At the r²SCAN+rVV10 level, ordered PdTe₁.₅S₀.₅ (P2₁, #4) shows a modulus of rigidity (G) of 21 GPa and an elastic modulus of 53 GPa.
According to the study of adsorption in HSE06+D4 (starting from r²SCAN+rVV10's structures), the (110) surface of Ag2CdSnS4 (I-4) has a sulfur adsorption energy E_ads at the HSE06-D4 level of 0.33 eV.
According to DFT (r2SCAN), BaScIr (P4/nmm) has a calculated density of 6.88 g/cm³, an energy of cohesion of 5.01 eV/atom and a density of states at the Fermi level of 0.35 per eV per atom.
According to DFT (r2SCAN), zinc arsenate (R3, #146) has a K_0 of 62 GPa.
According to DFT (r2SCAN), YMnGe₂ (Cmcm, #63) has a net spin moment of 0.00 Bohr magnetons per atom.
According to DFT (r2SCAN), W2OsN (P63/mmc) has a modulus of rigidity (G) of 229 GPa and an elastic modulus of 575 GPa.
At the DFT (r2SCAN) level, Ni₂AuSn₄ (R3̄m, #166) shows a modulus of rigidity (G) of 43 GPa and an elastic modulus of 113 GPa.
According to DFT (r2SCAN), a half-Heusler titanium cobalt antimonide(2 1 0) slab (F4̄3m, #216) (spin-restricted) has an E_surf of 2.13 J m-2.
At the r²SCAN+U level, a neutral O vacancy in Ti2TaO6 (C2/m) (O-rich) shows a defect formation enthalpy ΔH_f of 6.25 eV.
At the DFT (r2SCAN) level, the (21-31) surface of K7LiPb8O12 (R3) shows an E_surf of 0.47 J m-2.
At the r²SCAN, against HSE06's band edges level, Ag on Cd's site in Li2CdSnS4 (Pmn21) shows an energy separation between the deepest defect level and the nearest band edge of 1.33 eV and a depth of the impurity acceptor level above the top of the valence band of 1.33 eV.
At the r²SCAN+rVV10 level, interstitial Cu in Cd3Te2Se (Cc) shows a change in total magnetic moment of the cell on adding one Cu atom of 0.00 μB.